DFT results

[an optimally tuned hybrid (PBE-based)] beta-NbON: optimally tuned αSR = 11.6 %, spread of the Wannier function used for tuning = 2.03 Å²
[r2SCAN+rVV10] tetragonal CoNiKTe₂ (space group I4̄m2, tetragonal): largest atomic magnetic moment = 1.87 μB, magnetisation μ0M = 0.00 T, Fermi-level spin polarization magnitude = 0.0 %, lowest energy among non-FM spin configurations, referenced to FM = -12 meV per magnetic atom
[PBE] tetragonal Pd₂TlO₄ (space group I4₁/a, tetragonal): volumetric mass density = 9.07 g/cm^3, E_compound − E_competing phases = 42 meV per atom, cohesive energy (E_coh) = 3.67 eV per atom, electronic DOS g(EF) = 0.48 per eV per atom
[HSE06+D3] rhombohedral OsTh₂I₂ (space group R3̄m, rhombohedral): cell volume per atom = 31.4 Å3/atom